DFT results

Formula & Space group & Case & Method & Remark & Result \\
\hline
a-InGaZnO$_4$ & - & Zn atom (bonded to 6 O at 2.02 to 2.36 Å), melt-quench model no. 5, without defects & HSE06 on r²SCAN geometries & such values missed their lab check; a learned potential made the glass & ⁶⁷Zn quadrupole coupling constant (C_Q) 16.1 MHz \\
Ir(CH$_3$C(O)CC(CH$_3$)O)(acac)* → Ir(acac)* + CH$_3$C(O)CC(CH$_3$)O* on the Ir(211) surface & - & acac: acetylacetonate & r²SCAN+rVV10//rev-vdW-DF2 & the same calculation in rev-vdW-DF2 missed its lab check & barrier height from the adsorbed reactant to the transition state 0.81 eV \\
OH-terminated α-Al$_2$O$_3$(0001) with 15.3 bridging OH nm⁻² & - & band of the bend of OH bonded to two Al (mixed with the bend of OH bonded to two Al and Hf; the lower in wavenumber of 2 such; 3 modes per cell) at the reacting site after the step O-H* + HfI4 → O-HfI3* + HI, lateral cell size 1.4 nm² & rev-vdW-DF2 & not checked against measurements; the product may have lower forms & IR intensity per cell with the field normal to the surface 29 km/mol \\
single As-for-Ni substitution 0.5 Å under the mixed Ni–Si termination of NiSi(111) & - & off-site relaxation of As, indices for a cell with b < a < c & rev-vdW-DF2 & - & signed vertical distance of As above the clean slab's top atoms 1.13 Å; distance of As from the ideal lattice position 2.02 Å; shortest As–Si distance 2.39 Å; net charge on arsenic (Bader partitioning) -0.54 e; max. host atom displacement 0.54 Å \\
isolated Ti⁰–Ge⁰ atom pair & - & pair energy minus the sum of the isolated-atom energies, lowest state found & scalar-relativistic Hartree-Fock & not checked against measurements & potential energy of interaction with the atoms 2 Å apart 2.005 eV; potential energy of interaction with the atoms 2.2 Å apart 0.157 eV \\
rhombohedral BaTiO3 & R3m & Al on Ti's site & r2SCAN & - & aluminum Bader net charge at a total defect charge of +1 2.59 e; aluminum Bader net charge at a total defect charge of -1 2.59 e \\
t-Hf$_{0.5}$Zr$_{0.5}$O$_2$ (space group P42/nmc) with uncompensated vacancies on 3.12% of the O sublattice & - & ε$_{xx}$ = ε$_{yy}$ = 0% referred to the polar phase's (111) plane, this phase's own lowest-energy orientation, one SQS realization, Hf$_{16}$Zr$_{16}$O$_{62}$ & r²SCAN+rVV10 & not checked against measurements & min(a$_{pc}$, b$_{pc}$, c$_{pc}$) 5.057 Å; b$_{pc}$ (a$_{pc}$ ≤ b$_{pc}$ ≤ c$_{pc}$) 5.057 Å; longest pseudocubic lattice parameter 5.186 Å \\
a 5-atom Ir cluster on TiN(111), with a full layer of O in the places of the next N, and H on one O in three & - & lowest heaped or upright form & r²SCAN+rVV10 & the program warned about an electronic state; an idealized termination & closest Ir···Ir contact within the cluster 2.33 Å; closest contact with a surface O atom 2.05 Å; cluster charge by Bader (QTAIM) partitioning 0.44 e; m$_s$ of the cluster (Hirshfeld, net) 3.7 Bohr magnetons; E$_{adh}$ (vs. isolated cluster at its as-adsorbed geometry, positive if bound) 3.68 eV \\